When Sr<sub>2</sub>AgGeSi<sub>2</sub> (Fmmm) is calculated with r2SCAN, the computed band gap is 0.00 eV. When Na<sub>2</sub>N<sub>2</sub>O<sub>3</sub>·H<sub>2</sub>O (Pbcm) is calculated with HSE06, the computed band gap is 4.44 eV. We ran HSE06 on C<sub>4</sub>H<sub>4</sub>CoN<sub>2</sub>O<sub>6</sub>V<sub>2</sub> (C2/c) and found that its computed band gap is 2.98 eV. We ran r2SCAN+U on V2OF5 (P1) and found that its computed band gap is 1.37 eV. We ran r2SCAN on ZrVNi (Imma) and found that its computed band gap is 0.00 eV. We ran r2SCAN+rVV10 on KTlPb<sub>2</sub>Cl<sub>6</sub> (R3) and found that its computed band gap is 3.64 eV. When Ti<sub>2</sub>PtSi<sub>2</sub> (Immm) is calculated with r2SCAN, the computed band gap is 0.00 eV. When LaAu<sub>3</sub>Zn<sub>9</sub> (C2/m) is calculated with r2SCAN, the computed band gap is 0.00 eV. We ran r2SCAN on ZnGa5O8 (F-43m) and found that its computed band gap is 0.00 eV. We ran r2SCAN+U on K<sub>4</sub>LaNp<sub>3</sub>O<sub>12</sub> (C2/m) and found that its computed band gap is 1.71 eV. We ran r2SCAN on ThFe<sub>4</sub>P<sub>2</sub> (Pnnm) and found that its computed band gap is 0.00 eV. When Pb<sub>2</sub>SnS<sub>2</sub>Cl<sub>2</sub> (C2/m) is calculated with HSE06, the computed band gap is 1.75 eV.